When the (001) surface of ordered Rb0.5Li0.5F [C2/c] (3.9 Å film) is calculated with GGA-PBE, the ionization energy is 5.7 eV.

We ran GGA-PBE on a 2D sheet of ordered PtS0.5Se1.5 [Pm] (2 layers) (remark: doubtful) and found that its ionization energy is 5.3 eV.

We ran GGA-PBE on the (100) surface of ZnSnO3 [C2/m] (12.6 Å film) and found that its ionization energy is 6.1 eV.

When a sheet of 2H-WSSe [P63mc] (2 layers) is calculated with LDA (remark: doubtful), the ionization energy is 5.9 eV.

We ran GGA-PBE on a 2D sheet of BAs [P-6m2] (3 layers) and found that its ionization energy is 4.9 eV.

When the (11-20) surface of ordered KCd0.5Zn0.5Bi [P-6m2] (4.8 Å film) is calculated with GGA-PBE, the ionization energy is 3.5 eV.

When a (11-20) thin film of GaAlSbBi (about 9 Å thick (on the ordered crystal's own axes), with As for the outermost Bi) is calculated with HSE06@PBE, the ionization energy is 4.9 eV.

We ran RPBE on the (010) surface of In2AlP3 [Imm2] (12.2 Å film) and found that its ionization energy is 5.2 eV.

When the (100) surface of In3P2Sb [I-4m2] (8.8 Å film) is calculated with GGA-PBE, the ionization energy is 4.7 eV.

We ran r²SCAN on a 2D sheet of arsenolamprite (As) (1 layer) and found that its ionization energy is 4.3 eV.

We ran HSE06@PBE on the (110) surface of Cs2SiF6 [Fm-3m] (9.4 Å film) and found that its ionization energy is 9.6 eV.

We ran PW91 on the (100) surface of Ga2NP [Pmn21] (7.0 Å film) and found that its ionization energy is 5.6 eV.